| formula | space group | system | functional | AMSET input static dielectric constant ε0 | effective POP energy [meV] |
|---|---|---|---|---|---|
| MgHg2Se3 | Imm2 | - | phonons at Γ and the response to a field (r2SCAN+rVV10) | 15.8 | 16 |
| Mg5SeS4 | I4/mmm | - | phonons at Γ and the response to a field (r2SCAN+rVV10) | 15.1 | 47 |
| lead(II) arsenate | P21/c, monoclinic | - | phonons at Γ and the response to a field (r2SCAN+rVV10) | 32.5 | 34 |
| ZnMg2Se2S | Cmc21, orthorhombic | - | phonons at Γ and the response to a field (r2SCAN+rVV10) | 7.4 | 41 |
| SrGeSe2 | Pmc21, orthorhombic | - | phonons at Γ and the response to a field (r2SCAN+rVV10) | 22.4 | 22 |
| Ga4TeSe3 | P63mc, hexagonal | - | phonons at Γ and the response to a field (r2SCAN+rVV10) | 9.5 | 29 |
| ZnBe2Te3 (zinc beryllium telluride) | Cc, monoclinic | - | phonons at Γ and the response to a field (r2SCAN) | 9.1 | 36 |
| ScGe3Te6 | P-1, triclinic | temperature: 600, bands: hse06, carriers: holes, doping: 19 | phonons at Γ and the response to a field (r2SCAN+rVV10) | 14.6 | 16 |
| La6MoO12 (lanthanum molybdenum oxide) | R-3, rhombohedral | - | phonons at Γ and the response to a field (r2SCAN) | 31.5 | 64 |
| lead metastannate | R-3, rhombohedral | - | phonons at Γ and the response to a field (r2SCAN+rVV10) | 10.6 | 54 |
| InSbSe | Pm, monoclinic | - | phonons at Γ and the response to a field (r2SCAN+rVV10) | 9.8 | 21 |
| Cu2ZnGeSe2S2 | Pmn21 | - | phonons at Γ and the response to a field (r2SCAN) | 10.9 | 30 |
| In2TeSe | P-6m2, hexagonal | - | phonons at Γ and the response to a field (r2SCAN+rVV10) | 10.8 | 22 |
| CIPS (CIPS) | Cc, monoclinic | - | phonons at Γ and the response to a field (r2SCAN+rVV10) | 9.8 | 21 |
| ZnMgTeSe | P3m1, trigonal | temperature: 900, bands: hse06, carriers: electrons, doping: 19 | phonons at Γ and the response to a field (r2SCAN) | 8.6 | 32 |
| Ga4CdAs4S | R3m, rhombohedral | - | phonons at Γ and the response to a field (r2SCAN+rVV10) | 12.7 | 34 |
| BeSiSb2 | I-42d, tetragonal | - | phonons at Γ and the response to a field (r2SCAN+rVV10) | 12.4 | 27 |
| wurtzite-derived Mg2SbN3 | - | - | phonons at Γ and the response to a field (r2SCAN) | 8.9 | 83 |
| CuIn5Te8 (copper indium telluride) | P-42m, tetragonal | - | phonons at Γ and the response to a field (r2SCAN+rVV10) | 13.0 | 17 |
| Sr2PBr | R-3m, rhombohedral | - | phonons at Γ and the response to a field (r2SCAN+rVV10) | 10.7 | 25 |
| cotunnite-type strontium hydride | - | - | phonons at Γ and the response to a field (r2SCAN) | 10.0 | 117 |
| Bi3InS6 (bismuth indium sulfide) | R3m, rhombohedral | - | phonons at Γ and the response to a field (r2SCAN+rVV10) | 44.2 | 31 |
| MgGe2O3 | Pnma, orthorhombic | - | phonons at Γ and the response to a field (r2SCAN) | 54.0 | 47 |
| Li2SnS3 | C2/c | - | phonons at Γ and the response to a field (r2SCAN+rVV10) | 19.6 | 43 |